Calculated properties

In$_4$B$_4$P$_2$Sb$_3$As$_3$ (space group Fmm2); hybrid DFT (HSE06) (remark: doubtful: it includes the strain energy of another functional's geometry); ΔE$_{mix}$ vs. P-4m2 In$_2$B$_2$PSb$_3$ and P-4m2 In$_2$B$_2$PAs$_3$ -4.043 meV per atom